When a free-standing (110) nanofilm (thickness 0.64 nm) of HfN in Fm-3m, no. 225 (4 atomic layers) is calculated with PBEsol on rescaled r2SCAN geometries (remark: not checked against measurements), the excess energy over the bulk crystal (0 K) is 0.692 eV/atom and the excess energy per nominal surface area (0 K) is 3.12 J/m².

When a C atom (bonded to 3 C and Ru; one of 2 alike) of intact adsorbed Ru(EtCp)2 on (-111)-oriented monoclinic ZrO2 after surface hydroxylation (4.5 × 10¹⁴ OH/cm² in bridging sites) (coverage 0.75 per nm²) is calculated with HSE06 ΔSCF on r2SCAN+rVV10 geometries (remark: its lab check passed, but had no case like this), the core-level C 1s binding energy (from the vacuum level of the adsorbate-free surface, calibrated to one measured line) is 289.69 eV.

When bond scission in adsorbed SiBr2I yielding SiBr2* + I* on the Si/Ti-terminated (131) plane of the C54 polymorph of TiSi2 (Miller indices for a < b < c) is calculated with r2SCAN+rVV10//rev-vdW-DF2 (remark: the same calculation in rev-vdW-DF2 missed its lab check; a reactant or product has no intact minimum), the activation barrier from the adsorbed reactant is 0.04 eV.

When randomly placed W atoms on Mo sites in Mo in Im-3m (12.0 per 100 lattice sites) is calculated with r2SCAN on PBEsol geometries, the density of states at the Fermi level is 0.50 states/(eV atom).

We ran r2SCAN+rVV10 on GaN(0001), with three F for every four top Ga atoms, after adsorbing 1.0 HF per nm² (1.05 nm² cell) (remark: the polar slab has an unscreened field) and found that its mean Bader charge (added H bonded to 1 F) is 0.74 e and its mean H-F bond length (added H bonded to 1 F) is 1.077 Å.

When the band of the bend of CH bonded to two C (mixed with the C-C stretch of CH bonded to two C; the 4th highest in wavenumber of 9 such; one mode per cell) at the reacting site after the step N-H* + SiPh(OMe)3 → N-SiPh(OMe)2* + MeOH on β-Si3N4(0001) with 6.0 NH2 and 6.0 NH per nm² (1.5 nm² cell) is calculated with rev-vdW-DF2 (remark: not checked against measurements; the product may have lower forms), the infrared intensity (per cell, field normal to the surface) is 0.2 km/mol.

We ran DD-r2SCAN on Fe_i–B_Si in c-Si (net spin 4 μB at charge +1 and 3 μB at charge 0) (remark: such values missed their lab check) and found that its emission width at 0 K (electron capture at charge +1) is 0.11 eV.

When a single Mg adatom on bare GaAs(110) is calculated with HSE06//r2SCAN+rVV10 (remark: the same calculation in r2SCAN+rVV10 missed its lab check on barriers), the hopping diffusion barrier in the second easiest direction is 1.315 eV.

When the etch step *HfF4 + HCl(g) → *HfF4-Cl + H (on 1 O), where Cl is shared with Hf (HCl splitting its H-Cl bond) on amorphous HfO2 (6.7 F nm⁻²) (at a site where one Hf atom starts bonded to O at 1.96, O at 2.03, O at 2.03, F at 2.16, F at 2.18, F at 2.25, F at 2.43 Å, 1.19 nm² cell) is calculated with r2SCAN+rVV10 (remark: not checked against measurements; one patch of a glass that a learned potential made; one site of one small amorphous model; other bonds change too; the product isn't quite the equation's; the surface is metastable, as it has a lower form), the reaction energy (from the separated reactants to the product) is -1.24 eV.

We ran PBEsol ΔSCF on r2SCAN+rVV10 geometries on a C atom (in C6H6N; bonded to N and 2 C) of the adsorbed product of the step OH* + aniline → NHPh* + H2O on hydroxylated (0001) surface of hexagonal La2O3 with 10.0 OH groups per nm² (coverage 0.83 per nm²) (remark: its lab check passed, but had no case like this; one of several forms of this termination; the surface is metastable, as it has a lower form; the product may have lower forms; a little less sure, as it converged slowly) and found that its core-level C 1s binding energy (from the vacuum level of the adsorbate-free surface, calibrated to one measured line) is 289.32 eV.

We ran PBEsol ΔSCF on HSE06 geometries on an O atom (bonded to 1 S at 1.67 Å and 2 Al at 1.93 to 1.99 Å; bonded to the added S; 0.1 Å into the amorphous InGa3Zn2O8 from the interface) at an O vacancy with added S (charge +2; 1.4 Å into the amorphous InGa3Zn2O8 from the interface) in a stack of a-Al2O3-coated a-InGa3Zn2O8 (remark: atoms' shifts narrowly missed their lab check; one small model of the interface; includes a wider rearrangement of the stack; an unsure alignment; atoms move off their sites) and found that its core-level O 1s binding-energy shift (relative to the same atom without the defect) is 2.52 eV, its initial-state part of the O 1s shift (relative to the same atom without the defect) is 2.34 eV and its final-state (screening) part of the O 1s shift (relative to the same atom without the defect) is 0.18 eV.

We ran r²SCAN on the point defect Cr_B in cubic BAs (net spin 3 μB at charge 0 and 4 μB at charge -1) (remark: such values missed their lab check) and found that its relaxation energy (charge 0, from the geometry of charge -1) is 0.16 eV, its Huang Rhys factor (charge 0, from the geometry of charge -1) is 10, its effective phonon energy (charge 0, along the 0/-1 configuration coordinate) is 15 meV, its relaxation energy (charge -1, from the geometry of charge 0) is 0.13 eV, its Huang Rhys factor (charge -1, from the geometry of charge 0) is 8.3 and its effective phonon energy (charge -1, along the 0/-1 configuration coordinate) is 16 meV.

When the point defect Ba_Zr in HfZrO4 in P21, no. 4 (an ordered alloy, with the pure elements as reservoirs) is calculated with HSE06 (remark: a hybrid suits this metal reservoir poorly; not checked against measurements), the formation energy with Fermi level in mid gap is 5.89 eV, the most stable charge with Fermi level in mid gap is -2 e, the formation energy with Fermi level at valence band top (charge 0) is 8.47 eV and the formation energy with Fermi level at valence band top (charge -2) is 11.63 eV.

We ran HSE06 on r2SCAN geometries on Si3Ge (P-4m2) with Pb on 3.12% of the Ge sites (3.8×10²⁰ cm⁻³) (ordered alloy, periodic array of neutral dopants, at the undoped r2SCAN lattice, no spin-orbit coupling) (remark: this method missed its lab check) and found that its calculated change in the band gap on doping (between the host-like band edges) is -0.059 eV.

We ran rev-vdW-DF2 on an adsorbed nickel atom on freestanding single-layer MoS2 (2H phase) under a biaxial tensile strain of 4% and found that its most stable charge with Fermi level in mid gap is 0.00 e.

When the point defect V_Ti in anatase TiO2 in I41/amd, no. 141 (net spin 1 μB at charge -3 and 0 μB at charge -4) is calculated with HSE06 + one-dimensional multiphonon theory (remark: one charge is never the lowest (negative U); such values missed their lab check badly, and real capture can be far faster), the direct multiphonon capture cross-section at 300 K (electron capture at charge -3) is 1.6e-20 cm², the direct multiphonon capture cross-section at 150 K (electron capture at charge -3) is 2.6e-21 cm², the direct multiphonon capture cross-section at 450 K (electron capture at charge -3) is 4.6e-20 cm², the direct multiphonon capture coefficient at 300 K (electron capture at charge -3) is 2e-13 cm³/s and the activation energy of the capture cross-section near 300 K (electron capture at charge -3) is 0.07 eV.

We ran RPBE//rev-vdW-DF2 on bond scission in SiH3CH3* to give CH3* and SiH3* on Si-terminated NbSi2(10-12) with a pre-existing I adlayer of 5.2 atoms per nm² (1.53 nm² cell) (remark: the surface itself rearranges; the layer rearranges into a higher form than its reference, and a lower one may exist; a lower path, on which other bonds change too, may exist) and found that its energy of the transition state relative to the gas-phase reactant is 2.54 eV.

When a short-circuited Ru(0001)/wurtzite Al0.67Sc0.33N(0001)/Ru(0001) capacitor (8 cation planes thick, ordered alloy with zigzag chains of the rarer cation, hcp Ru strained to fit the film, abrupt single-domain model, with 1 N added for each outermost cation at its top interface, polarized toward the top interface) is calculated with r2SCAN+rVV10 (remark: the same calculation in HSE06 missed its lab check), the electron barrier (interface that the polarization points away from) is 1.54 eV, the electron barrier (interface that the polarization points toward) is 1.97 eV, the hole barrier (interface that the polarization points away from) is 1.83 eV and the hole barrier (interface that the polarization points toward) is 1.41 eV.

We ran RPBE + harmonic transition-state theory on rescaled r2SCAN geometries and vibrations on chlorine interstitial migration in Ni2Si in Pnma, no. 62 (in the fastest direction, along [010], under 1 bar of Cl2, as if the solution stayed dilute and no compound formed) (remark: not checked against measurements; the small cell strains the interstitial, raising its energy; the small cell strains the saddle, raising its energy; an unconverged hop may be higher) and found that its log10 of the permeability in atoms/(m s) (100 °C) is -68.0, its log10 of the permeability in atoms/(m s) (400 °C) is -30.0 and its log10 of the permeability in atoms/(m s) (800 °C) is -12.2.

When vacancy-compensated In-doped Pca2₁ ZrO2, In on 6.25% of cation sites and vacancies on 1.56% of O sites (clamped to the polar phase's (111) plane at 0% biaxial strain, in its own lowest orientation, one quasi-random Zr30In2O63 cell) is calculated with r2SCAN+rVV10, the effective coordination number of In is 6.2, the mean bond length of In is 2.186 Å, the effective coordination number of Zr is 6.7, the mean bond length of Zr is 2.144 Å, the effective coordination number of O is 3.4 and the mean bond length of O is 2.145 Å.

We ran r2SCAN+rVV10 on layered hexagonal phase of Zn0.67Mg0.33O with a calcium cation fraction of 4.17%, constrained to stay flat (stress-free, one quasi-random Zn30Mg16Ca2O48 cell) and found that its effective coordination number of Zn is 4.6, its mean bond length of Zn is 2.040 Å, its effective coordination number of Mg is 4.8, its mean bond length of Mg is 2.034 Å, its effective coordination number of Ca is 5.0 and its mean bond length of Ca is 2.209 Å.

We ran HSE06 on the point defect Ru_Ti in tetragonal SrTiO3 in I4/mcm, no. 140 (charge 0, spin 1, about C1 symmetry, nucleus: O with 1 Ru at 1.90 Å, 1 Ti at 2.07 Å and 3 Sr at 2.65 to 2.77 Å, 1.9 Å from the atom with the most spin) (remark: some of the distortion may be the host's own) and found that its isotropic ¹⁷O hyperfine coupling a is -6.57 MHz, its axial ¹⁷O hyperfine coupling b (A∥ = a + 2b) is 8.20 MHz, its quadrupole coupling eQVzz/h of ¹⁷O is -3.56 MHz, its field-gradient asymmetry η is 0.03, its net spin on the atom (in its Voronoi cell) is 0.196 electrons and its net s spin on the atom (in its PAW sphere) is 0.003 electrons.

We ran r2SCAN+rVV10 on the band of the Si-O stretch of OH bonded to Si (mixed with the bend of OH bonded to Si; motion of the slab's own bonds; 6 modes per cell) at the reacting site before the step O-H* + SiMe3(OEt) → O-SiMe2(OEt)* + CH4 on α-cristobalite SiO2(101) with 4.9 single silanols per nm² (1.6 nm² cell) and found that its mean length of the stretching bonds is 1.630 Å, its Cartesian force constant between the bond's two atoms (along the bond) is 26.3 eV/Å² and its share of the named motion in the band is 54 %.

When an O atom (bonded to 2 Si at 1.62 to 1.69 Å with an angle of 140°; 3.4 Å from the defect's centre; 1.0 Å into the amorphous SiO2 from the Si/SiO2 interface at the channel's upper face) at a Si dangling bond (backed by three Si) (charge -1; 0.2 Å into the Si from the Si/SiO2 interface at the channel's upper face) in a stack of Hf0.5Zr0.5O2/SiO2/Si(001) is calculated with r2SCAN ΔSCF on HSE06 geometries (remark: atoms' shifts narrowly missed their lab check; one small model of the interface), the core-level O 1s binding-energy shift (relative to the mean line inside the amorphous SiO2 on the channel's upper face without the defect) is -1.21 eV.